Computed values

rhombohedral indium gallium zinc oxide (R3m, no. 160), Zr(Ga), ordered model, charge +1, no free-carrier scattering, 1e20 defects/cm³; r2SCAN + T-matrix and Boltzmann transport (remark: this method missed its lab check on dopants that give free carriers; the defect's scattering is probably a little low; the real, disordered material conducts heat much less well); average phonon-defect scattering rate at 1.5 THz 0.57 ns⁻¹
monoclinic gallium oxide, Sr(Ga), octahedral Ga site, charge -1, no free-carrier scattering, 1e20 defects/cm³; PBEsol (partly with r2SCAN force constants) + T-matrix and Boltzmann transport (remark: the same calculation in r2SCAN missed its lab check on dopants that give free carriers; the defect's scattering is probably a little low; the longest shear waves are probably too slow); average phonon-defect scattering rate at 1 THz 1.1 ns⁻¹
4H-SiC (P63mc), substitutional Mn on the C site, polytype 4H, k site, charge state +1, 2 unpaired e⁻, off-site Mn_i-V_C-like configuration, carrier scattering excluded, N_def = 1E20/cm³; r2SCAN + T-matrix and Boltzmann transport (remark: this method missed its lab check on dopants that give free carriers; the defect's scattering is probably a little low; leaves out scattering by the defect's spin or reorientation); average phonon-defect scattering rate at 2 THz 0.56 ns⁻¹; average phonon-defect scattering rate at 3 THz 4.0 ns⁻¹; average phonon-defect scattering rate at 4 THz 30 ns⁻¹; average phonon-defect scattering rate at 6 THz 250 ns⁻¹; average phonon-defect scattering rate at 8 THz 190 ns⁻¹; average phonon-defect scattering rate at 12 THz 150 ns⁻¹